Computed values

r²SCAN run on Mn3FeAs2 (P4mm) finished: net magnetic moment = 1.0 μB/atom
r²SCAN run on ordered LuI0.5Br2.5 (Fdd2) finished: density = 5.03 g/cm³, energy above competing phases = 3 meV/atom, cohesive energy = 4.07 eV/atom
r²SCAN run on ZnScGaS4 (I-4) finished: net magnetic moment = 0.0 μB/atom
r²SCAN run on V5Ge3 (P63/mcm) finished: calculated band gap = 0.0 eV; vs observed: V5Ge3 (I4/mcm): band gap 0 eV (metallic, no gap)
r²SCAN+rVV10, from the Fermi surface run on Y3Se4 (C2/m) finished: mean plasma frequency = 3.22 eV
r²SCAN run on LiMgHfB6 (P-6m2) finished: density = 5.37 g/cm³, energy above competing phases = 83 meV/atom, cohesive energy = 5.62 eV/atom, states at Fermi level = 0.15 per eV per atom
r²SCAN run on Cs2Se2S (001) surface (Pmn2_1) finished: surface energy = 0.1 J/m2
r²SCAN run on Na3TeF (Pm-3m) finished: density = 3.52 g/cm³, cohesive energy = 3.13 eV/atom
HSE06 run on w-indium nitride finished: net magnetic moment = 0.0 μB/atom
a thermal average over PBEsol's bands (fitted to HSE06's) run on CuBe2GaS4 (I-4), carriers: electrons finished: electrons' conductivity mass on HSE06's bands = 0.514 mₑ
HSE06 run on PrEu2TaO6 (P2_1/c) finished: density = 8.08 g/cm³, energy above competing phases = -2 meV/atom
strained cells' levels (r²SCAN, without spin-orbit coupling) run on LiTiPtIn (F-43m), temperature: 600, bands: hse06, carriers: holes, doping: 19 finished: holes' deformation potential = 0.8 eV
r²SCAN run on Dy3LuO6 (Ia-3) finished: shear modulus = 69 GPa, Young's modulus = 180 GPa
r²SCAN run on Ba4ZnGa12Ge4P6 (211) surface (I-43m) (remark: may be polar) finished: surface energy = 0.9 J/m2
r²SCAN run on BiZrO4 (P-1) finished: formation energy = -2.4 eV/atom
PBEsol run on Ir2ZnSn2 (Pmmn) finished: shear modulus = 50 GPa, Young's modulus = 135 GPa
r²SCAN+U run on NbV3O8 (Immm) finished: bulk modulus = 240 GPa
r²SCAN+rVV10 run on NaGeVO5 (P2_1/c) finished: density = 4.03 g/cm³, energy above competing phases = 56 meV/atom, cohesive energy = 5.28 eV/atom
PBEsol run on Mo3Ir (Pm-3n) finished: net magnetic moment = 0.0 μB/atom
HSE06 run on SrTi2SnO6 (I4mm) finished: calculated least direct gap = 2.95 eV
HSE06 run on RbZnBrCl2 (Pnma) finished: calculated band gap = 5.1 eV
r²SCAN run on o-zirconium(IV) nitride (101) surface finished: surface energy = 1.7 J/m2
r²SCAN+U run on AcCrO4 (P2_1/c) finished: density = 6.45 g/cm³, energy above competing phases = -31 meV/atom
r²SCAN run on Mn3Pt (0001) surface (P6_3/mmc) finished: surface energy = 1.6 J/m2